DFT results

compound  space group  case  theory  theoretical minimum vertical band gap [eV]
HfSiS4  I41/amd  -  GGA-PBE  1.722
orthorhombic iron disulfide  -  -1.5% uniaxial strain along [001]  LAK  1.897